Computed values

Q: What does HSE06 give for a (10-10) thin film of La3RhNi2Sn3 (roughly 13 angstroms thick, using the ordered phase's crystallographic axes, outermost lanthanum atoms replaced by yttrium)?
A: The computed bandgap energy is 0.00 eV.

Task: estimate the LDA result for the (001) surface of Rb2HgGeSe4 [I-42m] (13.8 Å film).
Answer: computed bandgap energy 0.00 eV

Task: estimate the rMS-RPBEl result for the (010) orthorhombic HfIn2 surface [Cmmm] (13.5 Å slab).
Answer: computed bandgap energy 0.00 eV

Q: What does PBEsol+DMFT give for the (110) cubic CrMn2Ni surface [Fm-3m] (8.0 Å slab)?
A: The computed bandgap energy is 0.00 eV.

Q: What does HSE06 give for the (100) orthorhombic MoRh2 surface [Pnma] (4.7 Å slab)?
A: The computed bandgap energy is 0.00 eV.
In experiments on bulk MoRh2 (ε, hexagonal, P63/mmc), the band gap is 0 eV (a metal, no gap).

Q: What does HSE06 give for triclinic Hf6RuS [P-1]?
A: The computed bandgap energy is 0.00 eV.

Q: What does HSE06 give for tetragonal Fe3B2 [P4/mbm]?
A: The computed bandgap energy is 0.00 eV.

Task: estimate the HISS result for the (001) orthorhombic Sc3Se2S surface [Immm] (22.8 Å slab).
Answer: computed bandgap energy 0.00 eV

Q: What does optB88-vdW give for the (110) surface of TiSnS2Se2 [Imm2] (10.2 Å film)?
A: The computed bandgap energy is 0.47 eV.

Q: What does HSE06 give for the (100) tetragonal Cs2CuAuI6 surface [I4/mmm] (12.1 Å slab)?
A: The computed bandgap energy is 1.41 eV.

Task: estimate the TASK result for rhombohedral BaVF6 [R-3].
Answer: computed bandgap energy 0.58 eV

Q: What does mBEEF give for tetragonal HfMn4As2 [P42/mnm]?
A: The computed bandgap energy is 0.00 eV.

Q: What does SG4 give for tetragonal ordered RuGe0.25Si0.75 [P4/mmm]?
A: The computed bandgap energy is 0.00 eV.

Q: What does HSE06 give for trigonal CsPbBiCl6 [P312]?
A: The computed bandgap energy is 4.40 eV.

Task: estimate the HISS result for the (10-10) rhombohedral Ti2Ni3Cu3 surface [R32] (9.8 Å slab).
Answer: computed bandgap energy 0.00 eV

Q: What does HSE06 give for orthorhombic ordered MgAs0.5Sb1.5 [Cmc21]?
A: The computed bandgap energy is 0.40 eV.